Simulation summary

| Crystal | System | Theory | Remark | Segregation energy E_seg relative to the centre of the film (negative if favourable) [eV per Gd] |
|---|---|---|---|---|
| freestanding HfO₂ membrane with (010) faces and 6 cation layers, derived from the polar oIII polymorph (Pca2_1) | polar axis c, 2×1 cell, bare, doped with 2 Gd for Hf and 1 O vacancy per 53 Å² cell, dopants in the second cation layer at the face with the higher vacuum level before doping | one-shot HSE06 on r²SCAN+rVV10 orbitals and geometries | the same calculation in r2SCAN+rVV10 missed its lab check; includes the doped film's leaving its phase with the dopants in the middle | 0.011 |